First-principles data

IrO2 (iridium oxide) [P42/mnm], Rh_Ir defect by DFT (r2SCAN) -> Bader charge on Rh 1.60 e, atomic magnetic moment of rhodium 0 μ_B, relaxation volume -0.8 Å^3, shortest rhodium-oxygen distance 1.98 Å
an extra Rh atom in amorphous La2Si2O7, charge 0, mean over cells by DFT (r2SCAN) (remark: a learned potential made the glass) -> Q_Bader(Rh) at the initial minimum of the migration path 0.10 e, total magnetization at the starting point of the migration path 1 μ_B, nearest-neighbour distance of Rh in the initial state of migration 2.01 Å, lattice strain energy of the amorphous network before the migration jump 0.79 eV
interstitial Rh in amorphous As2Se3, charge +1, mean over cells' lowest sites by DFT (r2SCAN) (remark: a learned potential made the glass; the guest binds to a flaw of the glass in some cells) -> Bader charge of Rh 0.18 e, total magnetization 0.0 μ_B